ordered W0.5Mo0.5O2 (space group P-6m2) (+1% uniaxial strain along [1-100], other dimensions held) was studied in PBE+D3(BJ), where its nearest-neighbor distance averaged over all atoms equals 2.040 Å, its shortest bond length from O to its first coordination sphere equals 2.036 Å and its maximum distance from O to its first-shell neighbors equals 2.053 Å.
Ga3Sb2As (space group I-4m2) was studied in rSCAN, where its formation energy from the elements equals -0.29 eV/atom.
ordered Zr0.5Ti0.5N (space group P4/mmm) was studied in DFT (r2SCAN), where its formation energy from the elements equals -1.90 eV/atom.
Within PBE+U, Cr8TlO13 (space group R-3) is found to have a formation energy from the elements of -2.14 eV/atom.
Within GFN1-xTB (tight binding), a nanosheet of MoS2 (+2% uniaxial strain along a shortest lattice vector) is found to have an energy relative to the unstrained structure of 2.902 meV per atom and a uniaxial membrane stress (negative in compression) of 1.460 N/m.
Within DFT (PBEsol), NiCr3Li4O8 (space group R-3m) (remark: not the ground state; doubtful) is found to have a N(E) within ~0.4 eV of EF of 0.306 states/eV per atom and a spin polarization near the Fermi level of 94.93 %.
Within DFT (LDA), RuZrSr2O6 (space group I4/m) is found to have a net spin moment of 0.19 Bohr magnetons per atom.
ordered CuIn0.5Ga0.5O2 (space group P-3m1) (+3.38% shear strain between [1-100] and [0001]) was studied in hybrid DFT (HSE06), where its calculated smallest valence-to-conduction band gap at the same k-point equals 3.012 eV.
CoFeSi4 (space group P4/mmm) was studied in DFT (PBE), where its average volume per atom equals 12.9 Å^3/atom.
Ca3Zn6As3BiP2 (space group P31m) (-0.8% uniaxial strain along [11-20]) was studied in DFT (PBE), where its avg. transverse strain εT equals 0.190 %.
Within DFT (r2SCAN), AuO2 (space group Cmcm) (remark: doubtful: it includes the strain energy of another functional's geometry) is found to have a formation energy from the elements of 0.21 eV/atom.
Within PET-MAD-S 1.6 (machine-learned potential), a nanosheet of ZnCl2 (-2% biaxial strain in its plane) is found to have a lowest zone-center optical phonon frequency (negative if imaginary) of 122.7 cm-1.